compound & system & method & remark & NQCC C_Q for ²H [MHz] & asymmetry parameter η of the electric field gradient tensor \\
\hline
a-InGaZnO$_4$ (low density, 5.53 g/cc) & H atom (neighbours In at 1.91 Å (which has 5 O), In at 1.96 Å (5 O); nearest O at 2.85 and 2.86 Å) at an O vacancy holding one H (charge +1; as H on metal; the missing O was bonded to 2 In and 1 Zn; nearest metals In at 2.1 Å, In at 2.1 Å, Zn at 2.7 Å, Zn at 3.6 Å and Zn at 3.6 Å) & r²SCAN & such values missed their lab check, which had only other elements; a learned potential made the glass & 0.059 & 0.13 \\